Simulation summary

Calculations on an In atom (neighbours O at 2.11, 2.19, 2.19, 2.25, 2.30 and 2.44 Å; nearest metal In at 3.38 Å; 4.67 Å from the defect) at an O vacancy (charge +1; the missing O was bonded to 3 In; nearest metals In at 2.0 Å, In at 2.0 Å, In at 2.3 Å, Zn at 3.4 Å and Zn at 3.5 Å) in amorphous indium-zinc oxide (5:1 In:Zn) with HSE06 on r²SCAN geometries (remark: a learned potential made the glass; it may ionize in a larger cell; this form is never the stable one in HSE06) yield an atomic s spin population ρs in the PAW sphere of 0.004 electrons, a p component of the local spin magnetization in the PAW sphere of 0.001 electrons and a d spin density integrated over the atom's PAW sphere of 0.000 electrons.
With HSE06 on r²SCAN geometries, we obtain for an In atom (neighbours O at 2.11, 2.19, 2.21, 2.24, 2.28, 2.50 and 2.53 Å; nearest metal In at 3.10 Å; 5.0 Å from the defect) at an O vacancy holding two H (charge +1; as H2; the missing O was bonded to 1 In and 2 Ga; nearest metals Ga at 1.8 Å, In at 2.1 Å, Ga at 3.0 Å, Ga at 3.0 Å and Ga at 3.2 Å) in amorphous indium-gallium oxide (1:1 In:Ga) (remark: a learned potential made the glass; it may ionize in a larger cell; this form is never the stable one in HSE06) an atomic s spin population ρs in the PAW sphere of 0.006 electrons, a p component of the local spin magnetization in the PAW sphere of 0.002 electrons and a d spin density integrated over the atom's PAW sphere of 0.000 electrons.